Simulation summary

Calculations on PbCdSn2Se4 (C2/m) (under biaxial strain of +1.5% in the (010) plane) with PET-OMat-S (machine-learned potential) yield an energy relative to the unstrained cell of 2.542 meV/atom and a mean in-plane stress, positive in tension of 0.984 GPa.
Calculations on Al2B3As3Sb2 (Imm2) (at a pressure of 16 GPa) with DFT-PBEsol yield a density of states within about 0.2 eV of the Fermi level of 0.230 states/eV per atom.
Calculations on TiSiO4 (Cmmm) with hybrid DFT (HSE06) yield a calculated band gap of 2.7 eV.
With hybrid DFT (HSE06), we obtain for Sr2RuInO6 (Fm-3m) (remark: not the ground state) a hole mass (harmonic mean over directions) of 1.800 m_e and a largest spin moment on one atom of 1.841 μB.